{"compound": "interstitial H in a-InGaZnO4 at a reduced density of 4.75 g/cm³", "system": "Fermi energy at E_C, chemical potential set by ½H2", "method": "r²SCAN", "remark": "a learned potential made the glass; not checked against measurements", "standard deviation across samples of the minimum formation energy over all sites, charge +1 [eV]": 0.17, "SD over samples of E_f at the most stable site (q = -1, hydride only at q = -1) [eV]": 0.10}